{"formula": "Se2Sn3TaTe6", "sg": "Pm", "xc": "rev-vdW-DF2", "N(E) within ~0.4 eV of E_F [states/eV per atom]": 0.515}
{"formula": "Ga2AlPAs2", "sg": "Imm2", "case": "(010) surface, 5.9 Å film", "xc": "vdW-DF2", "E_vac − E_VBM [eV]": 5.31}
{"formula": "GeLi4O4", "sg": "Cmcm", "xc": "GW (G₀W₀@HSE06)", "calculated energy band gap [eV]": 7.68}
{"formula": "AgSn2Bi intermetallic", "sg": "Cmcm", "case": "(001) surface plane, 4.3 Å film", "xc": "GAM", "N(E) within ~0.2 eV of E_F [states/eV per atom]": 0.436}
{"formula": "La2MoO6 (lanthanum molybdenum oxide)", "sg": "P21/c", "case": "neutral Mo_La center, 36-atom cell", "xc": "HSE06", "average displacement of first-nearest-neighbor atoms away from the defect site [Å]": -0.144, "max. displacement of host atoms [Å]": 0.495}
{"formula": "Zr4ZnN3", "sg": "P63/mmc", "case": "Mg substituting for Zn, 1 in 6", "xc": "r²SCAN", "lattice parameter a [Å]": 3.258, "unit-cell parameter c [Å]": 24.84, "mean dopant-site bond length (CN = 12) [Å]": 3.158, "ΔV_atom/V_atom [%]": 1.057}
{"formula": "TaCrGe (tantalum chromium germanide)", "case": "thin (10-10)-oriented layer, about 12 Å thick (on the ordered crystal's own axes), with Nb for the outermost Ta", "xc": "PBEsol", "E_vac − E_F [eV]": 4.38}
{"formula": "IrRhP4 (iridium rhodium phosphide)", "sg": "Pc", "xc": "rSCAN", "CBM effective mass [m₀]": 1.08}
{"formula": "BaV3O8 (barium vanadium oxide)", "sg": "P21/m", "case": "Mn_V center (site 1 of 3), 1 in 12", "xc": "HSE06", "remark": "doubtful: it includes the strain energy of another functional's geometry", "energy of substitution [eV]": 5.73}
{"formula": "In2Ti2O7", "sg": "C2/m", "xc": "r²SCAN", "remark": "doubtful", "CBM effective mass [m₀]": 0.88}
{"formula": "TiNi2Si3", "sg": "I4/mmm", "case": "(101) surface, 3.7 Å film", "xc": "r²SCAN", "E_vac − E_F [eV]": 4.62}
{"formula": "BaCuBi intermetallic", "sg": "P-6m2", "case": "(11-20) surface plane, 11.6 Å film", "xc": "v2-sregTM", "EA [eV]": 3.21}
{"formula": "Cs2TlCl5 (cesium thallium chloride)", "sg": "I4mm", "case": "neutral V_Cl center (1-fold site), 32-atom cell", "xc": "r²SCAN", "average displacement of first-nearest-neighbor atoms away from the defect site [Å]": -0.566, "max. displacement of host atoms [Å]": 0.566}
{"formula": "PtNi3 intermetallic", "sg": "I4/mmm", "case": "(100) surface plane, 5.4 Å film", "xc": "HSEsol", "calculated energy band gap [eV]": 0.00}
{"formula": "CoRe2O8 (cobalt rhenium oxide)", "sg": "P-3", "case": "neutral V_O center (1-fold site), 33-atom cell, from the pure elements", "xc": "r²SCAN+rVV10", "defect formation energy [eV]": 3.43}
{"formula": "Hf2WTiC4 (hafnium tungsten titanium carbide)", "sg": "R3m", "case": "P_C center (next to 3 Hf and 3 W), 1 in 16", "xc": "r²SCAN", "lattice parameter a [Å]": 3.219, "unit-cell parameter c [Å]": 31.24, "mean dopant-site bond length (CN = 6) [Å]": 2.457, "ΔV_atom/V_atom [%]": 3.304}
{"formula": "Ca3CePd4", "sg": "P4/mmm", "xc": "r²SCAN", "magnetic moment per atom [μB per atom]": 0.10}
{"formula": "Ni5Hg intermetallic", "sg": "Cmmm", "xc": "PBEsol", "remark": "doubtful", "crystallographic density D_x [g/cm³]": 11.55}
{"formula": "S2Se5Y5", "sg": "C2/m", "case": "Te_S center, 1 in 6", "xc": "HSE12", "N(E) within ~0.4 eV of E_F [states/eV per atom]": 0.128}
{"formula": "In2ZrTe3", "sg": "C2/m", "case": "(010) surface, 19.2 Å film", "xc": "LDA", "E_vac − E_F [eV]": 4.34}
{"formula": "Hf2Zr2Al3 intermetallic", "sg": "Cmmm", "xc": "optB86b-vdW", "N(E) within ~0.4 eV of E_F [states/eV per atom]": 0.576}
{"formula": "Nb5Si3 (niobium silicide)", "sg": "P63/mcm", "case": "Rh_Nb center (8-fold site), 1 in 20", "xc": "r²SCAN+SOC", "energy of substitution [eV]": 0.44}
{"formula": "Ba3TaN3 (barium tantalum nitride)", "sg": "Cmcm", "xc": "r²SCAN", "mean atomic volume [Å³/atom]": 23.3}
{"formula": "Nb2Au3 intermetallic", "sg": "I4/mmm", "case": "(110) surface plane, 4.1 Å film", "xc": "HSEsol", "calculated energy band gap [eV]": 0.00}